Calculated properties

When tetragonal LaScPt2Cu (space group I-4m2) is calculated with r²SCAN, the ρ × λ (worst axis) is 18.8 ×10⁻¹⁶ Ω m².

When Ce2RhIr (space group P21/m) is calculated with r²SCAN, the ρ × λ (worst axis) is 14.0 ×10⁻¹⁶ Ω m².